- Sc2SeS2 (Immm), P on S's site: the study of a defect (r2SCAN, along one configuration coordinate) total Huang-Rhys (HR) factor of the defect centre 13.5, width of the acceptor-related luminescence band at room temperature 0.39 eV
- Cu2BaGeSe4 (P3121, No. 152), As replacing Se: the study of a defect (r2SCAN, along one configuration coordinate) total Huang-Rhys (HR) factor of the defect centre 5.9
- C3F4 (Pbcn), B on C's site: the study of a defect (r2SCAN+rVV10, along one configuration coordinate) total Huang-Rhys (HR) factor of the defect centre 9.6, width of the acceptor-related luminescence band at room temperature 0.74 eV
- K4Cu2Te2S (P-1), Ni on Cu's site: the study of a defect (r2SCAN, along one configuration coordinate) total Huang-Rhys (HR) factor of the defect centre 14.9, width of the acceptor-related luminescence band at room temperature 0.31 eV
- Bi2WO6 (Aea2), N on O's site: the study of a defect (r2SCAN, along one configuration coordinate) total Huang-Rhys (HR) factor of the defect centre 20.3, width of the acceptor-related luminescence band at room temperature 0.53 eV
- HfHgCuNaO4 (P-1, No. 2), Ni replacing Cu: the study of a defect (r2SCAN, along one configuration coordinate) total Huang-Rhys (HR) factor of the defect centre 31.2
- Be2Zn2HgS5 (Cmc21, No. 36), P replacing S: the study of a defect (r2SCAN+rVV10, along one configuration coordinate) total Huang-Rhys (HR) factor of the defect centre 7.5, width of the acceptor-related luminescence band at room temperature 0.34 eV
- LaYO4 (Cm, No. 8), N replacing O: the study of a defect (r2SCAN, along one configuration coordinate) total Huang-Rhys (HR) factor of the defect centre 16.9, width of the acceptor-related luminescence band at room temperature 0.71 eV
- RbLaZnTe3 (Cmcm), Li on Zn's site: the study of a defect (r2SCAN, along one configuration coordinate) total Huang-Rhys (HR) factor of the defect centre 41.3
- AlGaZnLi2S5 (P21, No. 4), P replacing S: the study of a defect (r2SCAN+rVV10, along one configuration coordinate) total Huang-Rhys (HR) factor of the defect centre 15.8, width of the acceptor-related luminescence band at room temperature 0.43 eV
- As4S29 (P1, No. 1), P replacing S: the study of a defect (r2SCAN+rVV10, along one configuration coordinate) total Huang-Rhys (HR) factor of the defect centre 28.1, width of the acceptor-related luminescence band at room temperature 0.37 eV
- ordered AgInSe1.5S0.5 (C2, No. 5), As replacing Se: the study of a defect (r2SCAN+rVV10, along one configuration coordinate) total Huang-Rhys (HR) factor of the defect centre 10.5, width of the acceptor-related luminescence band at room temperature 0.22 eV
- WN18 (P-3, No. 147), C replacing N: the study of a defect (r2SCAN+rVV10, along one configuration coordinate) total Huang-Rhys (HR) factor of the defect centre 10.6, width of the acceptor-related luminescence band at room temperature 0.45 eV
- ferroelectric orthorhombic HfO2, N replacing O: the study of a defect (r2SCAN, along one configuration coordinate) total Huang-Rhys (HR) factor of the defect centre 24.6, width of the acceptor-related luminescence band at room temperature 0.71 eV
- hibonite (Al12CaO19), N replacing O: the study of a defect (r2SCAN, along one configuration coordinate) total Huang-Rhys (HR) factor of the defect centre 19.8, width of the acceptor-related luminescence band at room temperature 0.88 eV
- Cu2BaGeS4 (P3121, No. 152), P replacing S: the study of a defect (r2SCAN, along one configuration coordinate) total Huang-Rhys (HR) factor of the defect centre 7.2